When the complex formed by a Ga monovacancy and a Te atom occupying a P lattice site in cubic GaP (most favourable atomic arrangement for each defect charge) is calculated with r2SCAN (remark: not checked against measurements), the relaxation volume (charge state -1, electron reservoir at the VBM) is 0.8 Å^3, the relaxation volume ΔV_rel of the -1 charge state, Fermi energy at the conduction band edge is 3.9 Å^3, the minimum dE_f/dε over defect orientations for biaxial tensile strain in the (001) plane, q = -1, E_F at the VBM is -14 meV/%, the maximum dE_f/dε over defect orientations for biaxial tensile strain in the (001) plane, q = -1, E_F at the VBM is -1 meV/%, the strain derivative of the defect formation energy for uniaxial stress along [110] (tensile strain positive), charge state -1, E_F at the VBM, minimum over defect orientations is -35 meV/% and the strain coefficient of the formation energy (tension positive) for uniaxial loading along [110] with free lateral relaxation, most positive over orientations, charge -1, Fermi level at E_V is 21 meV/%.

We ran RPBE-D3//r2SCAN+rVV10 on Zr(NEtMe)4 adsorbed on Si0.5Ge0.5(100), with OH on each dimer's Si and H on its Ge, on alternate sides of the row (coverage 0.41 per nm², intact) (remark: not checked against measurements; one random arrangement of the alloy; at best metastable, as a reacted form is lower in r2SCAN+rVV10) and found that its adsorption energy, defined as E(adsorbate/surface) − E(surface) − E(free adsorbate) is -1.01 eV.

When the reaction SiH3CH3* → CH3* + SiH3* on Si-terminated PtSi(011) (axes b < a < c) precovered with 17.7 Pt per nm² (1.58 nm² cell) is calculated with harmonic transition-state theory on RPBE//rev-vdW-DF2 (remark: a bond is so stretched that an adsorbate may be little more than its pieces; only an estimate, as no saddle converged), the common logarithm of the rate constant of the back reaction in s⁻¹ per site, at 300 °C and unit coverages is -5.6.

When AlH₂I/D0_23-ZrAl₃(110) (Al-terminated) is calculated with optB88-vdW//rev-vdW-DF2 (remark: the same calculation in rev-vdW-DF2 missed its lab check), the energy of adsorption (negative = exothermic) is -2.26 eV and the energy of formation from Al(s), HI(g) and H₂(g) is -2.51 eV.

When WSSe bilayer (SeWS/SWSe from the bottom) with AbA AbA registry (compressed along the stacking direction at 8 GPa, stacking written bottom first, anions in caps) is calculated with HSE06-D3(BJ) on r2SCAN+rVV10 geometries (remark: not checked against measurements; sensitive to the layer spacing, which this method didn't relax), the relative stacking enthalpy (AbA BcB set to zero) is 405.94 meV per unit cell.

When the complex formed by a Zn atom occupying a Ga lattice site and a Mg atom occupying a Ga lattice site in β-Ga₂O₃ (space group C2/m, No. 12) (charge 0, spin 1, on the Ga site with 4 O at a mean 1.84 Å and the Ga site with 6 O at a mean 2.00 Å, about C1 symmetry) is calculated with HSE06 (remark: the ground state is unsure), the total spin population on the Ga atoms is -0.04 electrons, the total spin population on the Mg atoms is 0.00 electrons, the total spin population on the O atoms is 2.04 electrons and the total spin population on the Zn atoms is 0.01 electrons.

We ran HSE06 (relaxed in HSE06) on the N_O defect in a-Ga-Zn-O (Ga/Zn = 2/1) (O site originally coordinated by two Ga at 1.82 and 1.95 Å and one Zn at 1.98 Å) (remark: a learned potential made the glass; not checked against measurements, and a related check on crystals missed; the RPA puts such levels lower in energy; one site in one model) and found that its charge-state transition level (+/−) under the CBM is 0.90 eV.

When Mo(CO)₆(ads) on O-precovered Mo(321) with an O areal density of 10.8 × 10^14 cm⁻² (periodic surface cell of 1.67 square nanometres) is calculated with r2SCAN+rVV10//rev-vdW-DF2 (remark: the same calculation in rev-vdW-DF2 missed its lab check on clean surfaces; an adsorbed state may be short-lived; it binds differently on the clean surface), the weakening of adsorption relative to the clean surface (positive if weaker) is 5.31 eV.

We ran HISS on an O vacancy with added H and F near the interface of amorphous SiO₂ on amorphous InGaZnO₄ (d_int = 1.2 Å (in a-InGaZnO₄, from interface #2)) (remark: one site in one model; the glass itself may hold the carrier; the same calculation in HSE06 missed its lab check) and found that its thermodynamic transition level ε(+2/0) relative to the valence band maximum of amorphous InGaZnO₄ is 3.32 eV.

When an O atom (bonded to 2 In and 2 Zn at 2.06 to 2.33 Å) in amorphous In-Ga-Zn oxide (In:Ga:Zn = 1:1:2) (defect-free, quenched sample 7) is calculated with r2SCAN (remark: such values missed their lab check; a learned potential made the glass), the NQCC C_Q for ¹⁷O is -2.21 MHz and the asymmetry parameter of the nuclear quadrupole interaction is 0.71.

We ran HSE06 on the complex formed by a Si-on-C antisite defect and an O atom occupying a C lattice site in 4H-SiC (4H polytype, charge +1, spin 1/2, on the hexagonal site of C and the quasi-cubic site of C, about Cs symmetry, nucleus: Si with 4 Si at 2.15 to 2.20 Å, part of the defect, 3.12 Å from the atom with the most spin) (remark: this charge is never the stable one; the isotropic part lacks core polarization) and found that its ²⁹Si HFC A_xx (principal value of smallest magnitude) is 2.81 MHz, its ²⁹Si A-tensor principal component of second-largest magnitude is 4.13 MHz and its ²⁹Si A-tensor eigenvalue of greatest magnitude is 4.58 MHz.

We ran HSE06 on r2SCAN geometries on cubic ZnS (F-43m) with Cl/(Cl+S) = 3.12% (8.0×10²⁰ cm⁻³) (neutral dopants on a regular lattice, r2SCAN cell of the dopant-free crystal, SOC off) (remark: this method missed its lab check) and found that its increase in the optical gap ΔE_g,opt (undoped host, rigid bands, equal electron density) is 1.133 eV, its optical effective mass of the undoped host in the rigid-band approximation at the same electron concentration is 0.428 m0 and its unscreened plasma energy of the undoped host in the rigid-band approximation at the same electron concentration is 1.60 eV.

We ran r2SCAN+rVV10 on the band of the N-C stretch of CH2 bonded to C and N (mixed with the N-C stretch of CH3 bonded to N; C-C stretch of CH3 bonded to C; the 2nd highest in wavenumber of 3 such; one mode per cell) at the reacting site before the step O-H* + O-Hf(NEtMe)3* → (O)2Hf(NEtMe)2* + HNEtMe (earlier: Hf(NEtMe)4 binds at O-H and loses NEtMe as HNEtMe) on amorphous SiO₂ with a surface OH density of 4.1 nm⁻² (slab model with a cell area of 1.5 nm²) (remark: such values missed their lab check in r2SCAN+rVV10; one small patch, and a learned potential made the glass) and found that its harmonic wavenumber is 1129 cm^-1.

When the complex formed by a Sn atom occupying a Zn lattice site and an Ag atom occupying a Zn lattice site in zincite (ZnO) (charge +2, spin 1/2, about C1 symmetry, nucleus: O with 3 Zn at 1.98 Å and 1 Ag at 2.15 Å, 2.15 Å from the atom with the most spin) is calculated with HSE06, the smallest-magnitude principal value of the ¹⁷O hyperfine tensor is -9.33 MHz, the ¹⁷O HFC principal value A_ii (second largest in magnitude) is -9.42 MHz, the ¹⁷O principal hyperfine coupling constant (largest in magnitude) is -122 MHz and the core-polarization contribution to the ¹⁷O isotropic hyperfine coupling constant is 32.4 MHz.

We ran optB88-vdW//rev-vdW-DF2 on the reaction Ni(CH2CHCH2)(Cp)* → Ni(CH2CHCH2)* + (Cp)* on Ni/Si-terminated NiSi(010) (axes b < a < c) (remark: this method puts whole depositions too far uphill) and found that its reaction energy with each species adsorbed separately is -1.74 eV.

When an O atom (bonded to 1 In, 2 Ga and 1 Zn at 1.83 to 2.40 Å) in amorphous InGaZnO_x (In/Ga/Zn molar ratio 2/1/3) (sample 6, generated by quenching, no defect introduced) is calculated with HSE06 on r2SCAN geometries (remark: such values missed their lab check; a learned potential made the glass), the NQCC C_Q for ¹⁷O is 3.35 MHz.